Simulation summary

- Si32P4O74 model of phosphosilicate glass with one phosphorus atom per eight silicon atoms, one NH3 molecule, saddle-point configuration at one amorphous cell's Si8O8 ring bottleneck, nearest atom 1.89 Å from the center in the gas-free matrix, minimum penetrant–matrix distance H–O 1.95 Å: r2SCAN+rVV10 (remark: the glass is a bond-switching model; a lower path may be missing) ω_harm of the guest (7th highest mode, fixed host) 590 cm-1, ω_harm of the guest (8th highest mode, fixed host) 540 cm-1, ω_harm of the guest (9th highest mode, fixed host) 410 cm-1, ω_harm of the guest (10th highest mode, fixed host) 350 cm-1, ω_harm of the guest (11th highest mode, fixed host) 280 cm-1
- gaseous AlH2(hmds)⁻, doublet, anion of: (bis(trimethylsilyl)amido)dihydridoaluminium: ωB97X-D3(BJ) zero-point vibrational energy 6.601 eV
- zinc-blende ZnS(110), with one H2S for each top Zn, a third of them split into SH and H, reaction S-H* + HfCl4 → S-HfCl3* + HCl (first ligand exchange), surface cell area 1.22 nm²: transition-state theory on r2SCAN+rVV10 (remark: this method missed its lab check on barriers; the products lie above the transition state) log10 of the rate constant in s⁻¹ from the adsorbed state at 400 °C 7.6
- isolated neutral O–Os diatomic system, pair energy minus the sum of the isolated-atom energies, lowest state found: scalar-relativistic Hartree-Fock (remark: not checked against measurements) pair interaction energy at an interatomic distance of 0.5 Å 899.1 eV, pair interaction energy at an interatomic distance of 0.6 Å 488.4 eV, pair interaction energy at an interatomic distance of 0.7 Å 268.1 eV
- (110) ZnF2 surface, reaction Zn* + 2 F* + 2 C2H6(g) → Zn vacancy + Zn(C2H5)2(g) + 2 HF(g) at a top Zn atom (originally bonded to 5 F), surface unit cell of 1.65 nm²: RPBE//r2SCAN+rVV10 (remark: r2SCAN+rVV10 missed its lab check on which materials etch) overall ΔE per removed atom 3.78 eV
- substrate-free HfO2 film with a thickness of 6 cation layers, cut parallel to the (001) plane of the polar Pca21 crystal, polar axis along c, uptake of 1 H2O per face per 26 Å² cell, face polarity as cut: r2SCAN on r2SCAN+rVV10 geometries (remark: the same calculation in r2SCAN+rVV10 missed its lab check; the film left that phase as it relaxed, and what it became depends on the search; rough, as the bare film leaves this phase) energy of adsorption on the initially bare film, per H2O (negative when energetically favoured) -1.290 eV
- Si–Si bond cleavage in the silicon cluster model SiH(SiH3)2-SiH3 by OH⁻ in the presence of N(CH3)4⁺ in aqueous solution, 3 additional explicit water molecules, 1 M preassociated etchant, associative pathway: ωB97M-V/SMD//B3LYP-D4 (remark: this method missed its lab check) gas-phase electronic contribution to ΔG‡ at 25 °C -91.1 kJ/mol, continuum solvation contribution to ΔG‡ at 25 °C 78.2 kJ/mol, ZPE contribution to ΔG‡ at 25 °C 9.9 kJ/mol, thermal enthalpy contribution to ΔG‡ at 25 °C -0.4 kJ/mol, -TΔS term in the Gibbs free energy barrier at 25 °C 55.4 kJ/mol
- GaN (wurtzite), Zn content 25% and Zr content 25% of cation sites, relaxed lattice parameters and positions (zero stress), one Ga24Zn12Zr12N48 SQS, no configurational averaging: DFT (PBEsol) (remark: not checked against measurements) cell length a 3.317 angstrom, c-axis lattice parameter 5.193 angstrom
- bare Ru(0001), ordered monolayer of the thiol C11H25NS (R-SH → RS* + ½ H2, R = 11-aminoundecyl): rev-vdW-DF2 (remark: not checked against measurements; a small difference, which magnifies errors) incremental reaction energy per added molecule (3.97 → 4.54 nm⁻², negative if exothermic) -3.0 eV, incremental reaction energy per added molecule (4.54 → 5.29 nm⁻², negative if exothermic) -2.8 eV
- antipolar orthorhombic (Pbca) ZrO2 co-doped with 6.25 cat.% La and 6.25 cat.% Nb, relaxed lattice parameters and positions (zero stress), one Zr28La2Nb2O64 SQS, no configurational averaging: DFT (PBEsol) (remark: not checked against measurements) energy above the polar orthorhombic phase (Pca2_1) -9.9 meV per formula unit
- NbP [#109], free-standing (100) slab, 0.67 nm thick,, 4 ML, T = 300 K, I ∥ [010]: PBEsol + non-self-consistent spin-orbit coupling on rescaled r2SCAN geometries (remark: not checked against measurements) ballistic conductance per unit width at E − EF = -0.2 eV 4.25 G₀/nm, ballistic conductance per unit width at E − EF = -0.1 eV 3.63 G₀/nm, ballistic conductance per unit width at E − EF = +0.1 eV 4.54 G₀/nm, ballistic conductance per unit width at E − EF = +0.2 eV 3.45 G₀/nm
- aqueous conversion of [Bi(C2H5NO2)(OH)(H2O)3]²⁺ (distorted pentagonal pyramidal, singlet, ligand bound by 2 carboxyl O, protonated at amine N) to [Bi(C2H5NO2)(OH)(H2O)3]²⁺ (square pyramidal, singlet, ligand bound by 1 carboxyl O, protonated at amine N), ligand, in any protonation state: glycinate: LC-ωPBE-D3(BJ)/SMD//B3LYP-D4 with no outer waters (remark: not checked against measurements) standard Gibbs energy change (ΔG°, 25 °C) 5.0 kJ/mol
- AlRu [#221], (111) cleavage, split across an interplanar gap of 0.86 Å, exposing ruthenium on one face and aluminum on the opposite face: r2SCAN meta-GGA (remark: r2SCAN probably overstates the clean faces' magnetism) rigid decohesion energy at an opening of 1.05 Å 3.083 J/m², rigid decohesion energy at an opening of 1.4 Å 4.041 J/m², rigid decohesion energy at an opening of 1.9 Å 4.999 J/m², rigid decohesion energy at an opening of 2.6 Å 5.752 J/m², rigid decohesion energy at an opening of 3.6 Å 6.160 J/m², unrelaxed cleavage energy at full separation 6.292 J/m²
- amorphous In-Ga-Zn oxide (In:Ga:Zn = 3:2:1), H atom (neighbours In at 1.87 Å (which has 4 O), In at 1.89 Å (4 O); nearest O at 2.31 and 2.34 Å) at an O vacancy holding one H (charge -1; as H on metal; the missing O was bonded to 3 In and 1 Ga; nearest metals Ga at 1.6 Å, In at 1.7 Å, In at 2.3 Å, In at 2.5 Å and Ga at 3.7 Å): HSE06 on r2SCAN geometries (remark: such values missed their lab check, which had only other elements; a learned potential made the glass; it may ionize in a larger cell; metals trap two of the electrons, and in HSE06 such forms are almost never as stable as charge +1) ²H quadrupolar coupling constant (C_Q) 0.067 MHz, EFG tensor asymmetry 0.08
- aqueous cleavage of the Si-O bond of Si-OH at a corner of the cube Si8O12, whose other corners bear H (a cluster model of SiO2) by HF, with 3 extra explicit water molecules and 1 M etchant, via an associative route: ωB97M-V/SMD//B3LYP-D4 (remark: this method missed its lab check) ΔG(separated reactants → reactant complex) at 25 °C 22.8 kJ/mol, free energy of the adduct intermediate relative to the isolated reactants at 25 °C 2.7 kJ/mol, Gibbs energy of the Si–O cleavage transition state (TS2) at 25 °C measured from the reactants at infinite separation 45.0 kJ/mol, G(product complex) − G(separated reactants) at 25 °C 17.2 kJ/mol
- adsorbed C atoms on the Si-terminated PtSi(011) facet (b < a < c setting), 1.58 nm² surface supercell: rev-vdW-DF2 work function of the adsorbate-covered surface at 0.6 per nm² 5.03 eV, q_Bader per adsorbate (average, 0.6 nm⁻²) -1.64 e, work function of the adsorbate-covered surface at 2.5 per nm² 4.99 eV, q_Bader per adsorbate (average, 2.5 nm⁻²) -1.70 e, work function of the adsorbate-covered surface at 5.1 per nm² 4.89 eV, q_Bader per adsorbate (average, 5.1 nm⁻²) -1.69 e
- amorphous Al2O3 with 7.2 OH/nm², tetrakis(dimethylamido)hafnium adsorbed on a full inhibitor layer of aniline (bound by aniline + OH* → C6H6N* + H2O; 4.5 per nm²), less one molecule per cell,, at a gas pressure of 10 Pa, in a 1.11 nm² simulation cell: transition-state theory on r2SCAN+rVV10 (remark: not checked against measurements; one patch of a glass that a learned potential made; the slab has a lower form; with estimated vibrations) log10 θeq of the intact molecule at 250 °C, neglecting reactions -8.8
- gas-phase dissociation SnH2(PMe3) → SnH2 + PMe3: B2GP-PLYP-D3(BJ)//ωB97X-D3(BJ) (remark: not checked against measurements) BDE(0 K) 1.27 eV
- delta-TiN, Fe replacing Ti (Fe_{Ti}): r2SCAN meta-GGA (remark: not checked against measurements) isotropic elastic dipole (positive for lattice expansion) -0.3 eV
- anation of [La(H2O)9]³⁺ by H2PO4⁻ in aqueous medium to yield [La(H2PO4)(H2O)8]²⁺ and H2O, ligand, in any protonation state: phosphate: PBE0-D3(BJ)/SMD//B3LYP-D4 with 12 explicit outer waters (remark: the same calculation in ωB97M-V/SMD missed its lab check; the method's mean absolute error on like measurements is 2.2 log units) log10 of the stability constant at 25 °C 2.4
- neutral complex [Ca(C3H2O4)(H2O)7] in water, square antiprismatic, singlet, ligand bound by 1 carboxyl O; ligand, in any protonation state: malonate: ωB97M-V/SMD//B3LYP-D4 with no outer waters ε_HOMO -9.708 eV, energy of the lowest unoccupied molecular orbital (which may be diffuse) 0.494 eV, ΔG_solv (implicit solvent) -275.4 kJ/mol, total dipole moment 22.48 D
- bare, unpassivated (001) surface of the C54 polymorph of TiSi2, N atom (in C2H6N; bonded to 2 C, and to Ti of the surface) of reacted Ta(NMe2)5 (split into C8H24N4Ta (on Si and Ti) and C2H6N (on Ti)), θ = 0.64 nm⁻²: PBEsol ΔSCF on r2SCAN+rVV10 geometries (remark: its lab check passed, but had no case like this; the thin slab distorts; the surface is metastable, as it has a lower form; other products may be lower) nitrogen 1s electron binding energy below the Fermi level after calibration against a single experimental peak 397.84 eV
- perovskite-type GdScO3, film orientation: (001), biaxial strain: -3%, SG: P21/m, axes: pseudocubic, a ≤ b: r2SCAN+rVV10 (remark: not checked against measurements) a-axis length 3.831 angstrom, b 3.831 angstrom, c-axis lattice constant 4.065 angstrom, formula unit volume Vfu 59.58 Å3, ⟨B–X–B⟩ angle (B = octahedral cation, X = bridging anion) 141.0 degrees, largest cell-angle deviation Δθ_max from 90° 2.9 degrees
- gas-phase reaction [NiI2]2 → 2 NiI2: PBE0-D3(BJ) (remark: not checked against measurements; a ground state's spin is unsure) enthalpy of dissociation at 298 K 137.2 kJ/mol, reaction entropy at 298 K and 1 bar 166 J/(mol K)